First-principles data

MgB2C2 [Cmce], C vacancy, site 8f at 0 0.08 0.77 / r2SCAN with HSE06 band edges (remark: further charges may be stable) / unpaired electrons (charge +2) 0.00 / unpaired electrons (charge +1) 1 / unpaired electrons (charge 0) 0.00
Tl4V2O7(10-10) [P-3m1], terminated by 2 Tl over O / r²SCAN / outer atoms move out from slab middle (Tl) -0.20 Å
Sn2O3(10-1) [C2/m], terminated by O over SnO / r2SCAN+rVV10 / outer atoms move out from slab middle (O) -0.17 Å
inverse spinel MgGa2O4 [Imma], substitutional nitrogen impurity at the oxygen site (N_{O}), Wyckoff site 8i, x = 0.24, y = 0.25, z = 0.0 / r2SCAN with HSE06 band edges / zero phonon line (hole capture at charge -1) 2.52 eV / relaxation energy (hole capture at charge -1) 1.08 eV / mean phonon energy (hole capture at charge -1) 59 meV / lower bound on the Huang Rhys factor (hole capture at charge -1) 18.4 / classical barrier to nonradiative capture (hole capture at charge -1) 0.48 eV / emission peak if radiative (hole capture at charge -1) 1.44 eV
CaGa2S4 [Fddd], (001) surface, ending in half a plane of Ca over S, from the bulk band edges / r²SCAN / electron affinity 1.9 eV
MgCdTe2 [R3m], Te on Cd's site / r2SCAN+rVV10 with HSE06 band edges (remark: further charges may be stable) / zero phonon line (hole capture at charge -2) 1.49 eV / relaxation energy (hole capture at charge -2) 0.34 eV / mean phonon energy (hole capture at charge -2) 20 meV / lower bound on the Huang Rhys factor (hole capture at charge -2) 16.6 / classical barrier to nonradiative capture (hole capture at charge -2) 0.99 eV / emission peak if radiative (hole capture at charge -2) 1.16 eV
cubic ZnIn2S4 [Fd-3m], Zn on In's site, in the growth that favours it most / r2SCAN with HSE06 band edges / formation energy with Fermi level at valence band top (charge +3) -0.53 eV / formation energy with Fermi level at valence band top (charge +2) 0.43 eV / formation energy with Fermi level at valence band top (charge +1) 1.77 eV / formation energy with Fermi level at valence band top (charge -1) 2.25 eV
Ag2B2Se3S(001) [C2], terminated by Ag over Se, from the bulk band edges / HSE06 / electron affinity 2.7 eV
diamond (C), aluminum-tin pair (Al_{C}–Sn_{C}) / HSE06 / binding energy (positive if they attract) (Al_C(+1) + Sn_C(0) → Al_C–Sn_C(+1)) 3.96 eV / binding energy (positive if they attract) (Al_C(0) + Sn_C(0) → Al_C–Sn_C(0)) 0.75 eV / binding energy (positive if they attract) (Al_C(-1) + Sn_C(0) → Al_C–Sn_C(-1)) -1.91 eV
Al2Si2O5(OH)4 [Cc] / r2SCAN+rVV10 / layer thickness between outermost nuclei 5.25 Å / layer spacing in the crystal 7.08 Å / shortest contact between layers 1.93 Å
Li3LaAs2 [P-3m1], (0001) surface, ending in half a plane of Li over Li and As, from the bulk band edges / r²SCAN / ionization potential 3.2 eV
SrAg2Sn2 [I4/mmm], neutral silver monovacancy (V_{Ag}), silver-rich environment / r²SCAN / unrelaxed formation energy 0.84 eV / change of net moment 0.0 μB
iridarsenite (IrAs2) [P21/c], (001)-oriented surface, terminated by As over As and Ir, from the bulk band edges / HSE06 / ionization potential 5.4 eV
AgAlSeS [Cc], substitutional nitrogen impurity at the sulfur site (N_{S}) / r2SCAN with HSE06 band edges (remark: further charges may be stable) / unpaired electrons (charge 0) 1 / unpaired electrons (charge -1) 0.00
CdZn4Te4Se [Imm2], substitutional nitrogen impurity at the selenium site (N_{Se}), in the growth regime where the defect forms most readily / r2SCAN+rVV10 with HSE06 band edges / formation energy with Fermi level in mid gap 1.64 eV
ScAsS3(103) [Pnma], terminated by S over As, S, 2 S, S, ScS and ScAs / r2SCAN+rVV10 / empty surface states below conduction bottom 0.27 eV / tensile surface stress averaged over directions 0.1 N/m
Mn3TiO8 [R-3m] / r2SCAN+U+rVV10 / layer electron affinity 6.35 eV / layer net moment 9 μB per formula unit / layer thickness between outermost nuclei 1.91 Å / layer strain when freed -0.2 % / layer spacing in the crystal 4.41 Å / shortest contact between layers 3.00 Å
Sr2LaCu2GaO7(310) [Ima2], terminated by Ga over O, from the bulk band edges / HSE06 / electron affinity 2.4 eV
CuInTeS(001) [I212121], terminated by half a layer of Te over In, from the bulk band edges / r2SCAN+rVV10 / electron affinity 4.2 eV
Zr6GaC4 [Cmcm], (001) surface, ending in Zr over C / r²SCAN / work function 3.2 eV
La2MgZnS5(010) [Cmc21], terminated by S over S / r²SCAN / surface energy 0.6 J/m2
tetragonal perovskite SrZrO3, substitutional aluminum impurity at the zirconium site (Al_{Zr}) / r2SCAN with HSE06 band edges (remark: The perfect crystal gains by a distortion that a defect or a carrier set off in another calculation, so it is probably unstable at 0 K, and these numbers are for the undistorted form) / unpaired electrons (charge +2) 1 / unpaired electrons (charge +1) 0.00 / unpaired electrons (charge 0) 1 / unpaired electrons (charge -1) 0.00
Zr5Pt3(10-11) [P63/mcm], terminated by Zr over Pt / r²SCAN / work function 3.6 eV
NdBi2O4I [P4/mmm], interstitial H / HSE06 (remark: 4f levels left out) / transition level above valence band (+1/0) 2.04 eV / transition level below conduction band (+1/0) 0.00 eV